First-principles data

Ti$_5$IrGa$_2$ [#139], (100) face, 4.5 Å film
functional: MS1
near-Fermi-level density of states (DOS, window half-width ≈ 0.2 eV): 1.191 states/eV per atom